{"formula": "AgF₈ScSr₂", "sg": "I4/mmm", "xc": "PET-MAD-S 1.6+D3(BJ) (machine-learned potential)", "bulk modulus [GPa]": 87}
{"formula": "GeIrNiTi", "sg": "I4̄m2", "xc": "r2SCAN meta-GGA", "lowest optical phonon at the zone centre (negative if imaginary) [cm⁻¹]": 121.6}